First-principles data

crystal & space group & system & method & remark & result \\
\hline
the reaction SiCl2I* → SiClI* + Cl* on Si-terminated C54-TiSi2(111) & - & - & harmonic transition-state theory on optB88-vdW//rev-vdW-DF2 & the same calculation in rev-vdW-DF2 missed its lab check on barriers & log10 of the forward rate coefficient in s⁻¹ at 200 °C 10.1; log10 of the forward rate coefficient in s⁻¹ at 300 °C 10.5; log10 of the forward rate coefficient in s⁻¹ at 400 °C 10.8; log10(k_rev/s⁻¹) at 300 °C, per site at unit coverages 11.4 \\
Ta (elemental tantalum) & Im-3m, cubic & step running along the [001] direction on the (110) facet, unreconstructed, one layer high, from the vicinal (310) surface with terraces 4.6 Å wide, for the Ta atom with 8 neighbours within 3.41 Å & GGA-PBEsol & - & atomic shift from the bulk-truncated position perpendicular to the vicinal plane (positive toward the vacuum) -0.23 Å; mean bond-length relaxation (d − d_bulk)/d_bulk -3.4 %; centre of gravity of the occupied d states referenced to the Fermi energy -1.54 eV \\
cubic yttrium sesquioxide & Ia-3, cubic & silicon-for-yttrium substitution (Si_Y), in its lowest form at each charge & HSE & not checked against measurements & relaxation volume of the defect with charge -1, electron chemical potential at the VBM -0.1 Å3; relaxation volume in charge state -1 with the Fermi level at the conduction band minimum -4.8 Å3; min. slope of formation energy vs. (001) biaxial tensile strain across orientational variants of the defect, q = -1, EF = VBM -20 meV/%; max. slope of formation energy vs. (001) biaxial tensile strain across orientational variants of the defect, q = -1, EF = VBM 21 meV/%; minimum ∂E_form/∂ε over orientations, uniaxial tension along [110] with lateral relaxation, charge state -1, Fermi level at Ev -69 meV/%; formation energy change per unit tensile strain under [110] uniaxial stress, highest value over orientations, q = -1, EF at the valence band maximum 86 meV/% \\
zinc-blende cadmium(II) telluride & - & - & PBEsol (partly with r2SCAN force constants) + Boltzmann transport (3- and 4-phonon and isotope scattering) & well above measurements, though those samples conduct poorly & phonon thermal conductivity at room temperature with mean free paths limited to 20 nm by boundary scattering 1.37 W/(m·K); phonon thermal conductivity at room temperature with mean free paths limited to 100 nm by boundary scattering 2.60 W/(m·K); phonon thermal conductivity at room temperature with mean free paths limited to 1000 nm by boundary scattering 4.63 W/(m·K) \\
gas-phase dissociation NiMe2 → NiMe + CH3 & - & - & PBE0-D3(BJ)//ωB97X-D3(BJ) & not checked against measurements; a ground state's spin is unsure & dissociation energy at 0 K 1.86 eV \\
SbO2F⁺ → F⁺ + SbO2 in the gas phase & - & - & ωB97M-V//ωB97X-D3(BJ) & not checked against measurements & dissociation energy D_0 9.52 eV \\
oxidation of the Si–Si bond in the silicon cluster model SiH(SiH3)(OH)-SiH3 by HO2⁻ in aqueous solution & - & 3 further explicit waters, etchant at 1 mol/L, multistep oxidation & ωB97M-V/C-PCM//B3LYP-D4 & this method missed its lab check & reactant-complex free energy at 25 °C, referenced to the free reactants -18.7 kJ mol⁻¹; ΔG of TS1 for Si-O bond formation at 25 °C with respect to the separate reactants 8.2 kJ mol⁻¹; Gibbs free energy of the intermediate (adduct) relative to the separated reactants at 25 °C -10.3 kJ mol⁻¹; free energy of the second transition state (Si–O bond forming, Si–Si and O–O bonds breaking, hydrogen transfer) with respect to the isolated reactants at 25 °C 5.2 kJ mol⁻¹; G(product complex) − G(separated reactants) at 25 °C -548.9 kJ mol⁻¹ \\
Pd lattice-matched in-plane to an Mg(0001) substrate & - & 3 monolayers & r2SCAN+rVV10 & - & work function (WF) 4.91 eV; minimum first-layer–substrate Mg distance 2.62 Å; surface-layer spin moment per atom, magnitude, from Hirshfeld analysis 0.40 μ_B; d-band center of the top layer relative to the Fermi level -1.56 eV \\
a-Ta2O5 slab with 4.7 surface OH per nm² & - & reaction O-H* + Ru(dmpd)2 → O-Ru(dmpd)* + Hdmpd (Ru(dmpd)2 = bis(2,4-dimethylpentadienyl)ruthenium), 1.27 nm² cell, gas at 10 Pa & transition-state theory on ωB97M-V//r2SCAN+rVV10 & r2SCAN+rVV10 missed its lab check on sticking probabilities; a higher saddle may lie on the way; an upper limit; one patch of a glass that a learned potential made; the slab has a lower form & Arrhenius activation energy Ea with the adsorbed state as initial state, T = 250 °C 0.60 eV; log k (base 10, k in s⁻¹) for the surface reaction from the adsorbed state at 250 °C 6.7; log10 of the fraction of impinging molecules that react at 250 °C 0.0 \\
vanadium aluminium carbide MAX phase & - & - & RPBE + Boltzmann transport & the same calculation in r2SCAN missed its lab check & a-axis phonon-limited resistivity at 295 K 14.3 μΩ·cm; phonon-limited electrical resistivity along c at 295 K 53.5 μΩ·cm; phonon-limited electrical resistivity at 295 K, averaged over directions 19.0 μΩ·cm \\
bare TiN (100) substrate & - & Hf atom (bonded to 4 I, and to N of the surface) of intact adsorbed HfI4, coverage 0.86 per nm² & RPBE ΔSCF on r2SCAN+rVV10 geometries & its lab check passed, but had no case like this; its calibration, in a metal, may not carry over; less sure for a transition metal in a compound & binding energy Eb of the hafnium 4f7/2 level with respect to the Fermi energy after calibration to one experimental line 15.56 eV \\
(-201)-cut slab of θ-Al2O3 (C2/m) with 2 cationic layers and vacuum on both sides & - & indexed on a 11.8 × 2.9 × 5.6 Å cell, bare & r2SCAN on r2SCAN+rVV10 geometries & not checked against measurements & energy of the crystal that it was cut from relative to the bulk α (corundum, R-3c) phase 54.6 meV per cation \\
gas-phase dissociation MeSO3H⁺ → CH3SO2⁺ + OH & - & parent molecule: methanesulfonic acid & ωB97M-V//ωB97X-D3(BJ) & not checked against measurements & dissociation energy D_0 1.65 eV \\
low quartz (silicon(IV) oxide) & - & gallium-for-silicon substitution (Ga_Si), net spin 2 μB at charge +1 and 1 μB at charge 0, in a metastable form at charge 0 & DD-r2SCAN + one-dimensional multiphonon theory with HSE06 coupling & from an extrapolated curve; such values missed their lab check badly, and real capture can be far faster & direct multiphonon hole capture cross-section at room temperature, charge state 0 5.6e-15 cm² \\
α-quartz germanium(IV) oxide & - & tantalum-for-germanium substitution (Ta_Ge) & HSE & spin-orbit coupling matters here, and is left out; less sure for a partly filled d or f shell; the host's gap may be too narrow; this method missed its lab check & transition level ε(+/-) measured from the VBM 4.98 eV; transition level ε(+/-) measured down from the CBM 0.87 eV \\
the gas-phase dissociative electron attachment e⁻ + TaOF → TaO + F⁻ & - & - & B2GP-PLYP-D3(BJ)//ωB97X-D3(BJ) & not checked against measurements & reaction threshold energy from thermochemistry at 0 K 2.48 eV \\
WF6/chlorinated m-HfO2(-111) with 2.3 terminal + 6.9 bridging Cl nm⁻² & - & coverage 0.76 per nm², intact & r2SCAN+rVV10 & not checked against measurements & adsorption energy (negative if bound) -0.32 eV \\
α-In2Se3-like monolayer In2S3 & - & at -2% biaxial strain, uniform polarization reversal at fixed lattice, starting with the fourfold metal below and sixfold above, s is the path length over all atoms & r2SCAN+rVV10 & not checked against measurements & energy relative to the start at s = 0.38 Å 4.8 meV per 5-atom cell; energy relative to the start at s = 0.83 Å 12.2 meV per 5-atom cell; energy relative to the start at s = 1.24 Å 5.3 meV per 5-atom cell; energy relative to the start at s = 1.63 Å -23.2 meV per 5-atom cell; energy relative to the start at s = 1.99 Å -61.0 meV per 5-atom cell; energy relative to the start at s = 2.39 Å -84.4 meV per 5-atom cell \\
Rh & Fm-3m & free-standing 2.2 nm thick (111) film, 10 atomic layers, 300 K, current along [10-1] & PBEsol + non-self-consistent spin-orbit coupling on rescaled r2SCAN geometries & not checked against measurements; functionals differ widely on its moments & conductance per unit width in the ballistic limit (Fermi energy shifted by -0.2 eV) 54.2 G₀/nm; conductance per unit width in the ballistic limit (Fermi energy shifted by -0.1 eV) 53.5 G₀/nm; conductance per unit width in the ballistic limit (Fermi energy shifted by +0.1 eV) 51.2 G₀/nm; conductance per unit width in the ballistic limit (Fermi energy shifted by +0.2 eV) 50.7 G₀/nm \\
amorphous indium gallium zinc oxide with an atomic ratio of In:Ga:Zn = 3:1:2 & - & O atom (bonded to 2 In and 1 Ga at 1.82 to 2.10 Å), defect-free, quenched sample 2 & r²SCAN & such values missed their lab check; a learned potential made the glass & ¹⁷O quadrupole coupling constant (C_Q) 4.66 MHz; quadrupole asymmetry parameter η 0.31 \\
zinc-blende Ge0.5Si0.5 & - & selenium-for-germanium substitution (Se_Ge), ordered model, charge +2, no free-carrier scattering & HSE06 (partly with r2SCAN force constants) + T-matrix and Boltzmann transport & the same calculation in r2SCAN missed its lab check on dopants that give free carriers; from a small supercell, whose images affect the defect strongly; the real, disordered material conducts heat much less well & defect density required to reduce the lattice thermal conductivity by 10% at room temperature 3.1e+19 per cm³; defect density required to reduce the lattice thermal conductivity by 50% at room temperature 4e+20 per cm³ \\
SiHCl(a) → SiCl(a) + H(a) on the (110) face of CsCl-prototype RuSi terminated by both Ru and Si & - & - & rev-vdW-DF2 & this method missed its lab check & energy barrier for the surface reaction from the adsorbed initial state 0.33 eV \\
O_N substitution in the TiN(111)/amorphous HfO2/TiN(111) sandwich containing 5.2 extra O per nm² & - & 1.1 Å inside the electrode from interface 1, at a site bonded to 6 Ti, 8.6×10¹³ per cm² & GGA-PBEsol & one site in one model; not checked against measurements & defect formation energy at the electrode Fermi level, referenced to O2 and N2 molecules -1.17 eV \\
hexagonal La2O3 & P-3m1 & Mn on La's site, net spin 1 μB at charge +3 and 2 μB at charge +2 & HISS & the spin is unsure; may be a broken-symmetry spin state; such values missed their lab check & lattice relaxation energy in charge state +3, starting from the relaxed structure of charge state +2 1.15 eV; Huang–Rhys factor S for relaxation in charge state +3 from the geometry of charge state +2 41; accepting-mode phonon energy ħΩ for charge state +3, along the +3/+2 configuration coordinate 23 meV; lattice relaxation energy in charge state +2, starting from the relaxed structure of charge state +3 1.24 eV; Huang–Rhys factor S for relaxation in charge state +2 from the geometry of charge state +3 41; accepting-mode phonon energy ħΩ for charge state +2, along the +3/+2 configuration coordinate 26 meV \\
reaction C2H6* → C2H5* + H* on Si-terminated ZrSi2(021) (axes c < a < b) & - & - & r2SCAN+rVV10//rev-vdW-DF2 & the same calculation in rev-vdW-DF2 missed its lab check; the barrier may be too low, as DFT didn't follow the whole path & energy barrier for the surface reaction from the adsorbed initial state 1.25 eV; energy of the activated complex relative to the reactant in the gas phase 1.04 eV \\
gas-phase DI channel e⁻ + BeF2 → 2e⁻ + BeF⁺ + F & - & - & ωB97M-V//ωB97X-D3(BJ) & not checked against measurements & reaction threshold energy from thermochemistry at 0 K 16.12 eV \\
cyclo[C(CH2CH3)CH2CH2CH2CH2CH2] surface species on molybdenum (110) & - & - & rev-vdW-DF2 & - & d(C_ads–Mo_surf), shortest 2.36 Å; d(H_ads–Mo_surf), shortest 1.92 Å; maximum C–C bond distance in the adsorbate 1.54 Å; max. C-H bond length (adsorbate) 1.22 Å \\
first intermediate in the aqueous cleavage of the Si-C bond of Si(OH)3-CH2SiH3 (a cluster model of SiC or SiCO) by H3PO4 & - & 3 further explicit waters, etchant at 1 mol/L, dissociative path; at this point: with the bond whole & B3LYP-D4/C-PCM & - & d(Si–C) for the bond to the leaving group 2.026 Å \\
polar orthorhombic (Pca21) HfO2 with Se on 6.25% of the anion sites & - & stress-free, Hf32O60Se4 cell, uniform polarization reversal with oxygen crossing the cation planes, through Pbcm & r2SCAN+rVV10 & this method missed its lab check; real films switch at far lower fields & intrinsic Ec from the steepest slope of the path (forward) 9.3 MV/cm; homogeneous-switching coercive field from the path's steepest slope, backward 9.0 MV/cm \\
the aqueous reaction H2O + [Si(OH)3(OGa(OH)3)]⁻ → Si(OH)4 + [Ga(OH)4]⁻ & - & undissociated molecules at 1 mol/L in pure water, no explicit solvent & ωB97M-V/C-PCM//B3LYP-D4 & checked against only a few measurements & ΔG of reaction (25 °C) 24.8 kJ mol⁻¹ \\
gaseous SeCl(OMe) & - & name: chloro(methoxo)selenium & ωB97M-V without VV10//ωB97X-D3(BJ) & not checked against measurements & mean static electronic polarisability 9.06 Å3 \\
amorphous oxide of In and Ga in the atomic ratio 3:1 & - & O atom (bonded to 3 In and 1 Ga at 1.85 to 2.32 Å), defect-free, quenched sample 4 & LAK on r2SCAN geometries & such values missed their lab check; a learned potential made the glass & ¹⁷O quadrupole coupling constant (C_Q) -2.42 MHz \\